Computed values

TaNbC (P3m1)
functional: GGA-PBE
formation energy from the elements: -0.6 eV atom⁻¹

tetragonal Hf$_{2}$ZrNbO$_{8}$ (P$\bar{4}$m2), under biaxial strain of +2.4% in the (001) plane
functional: GGA-PBEsol
out-of-plane strain normal to (001): -0.956 %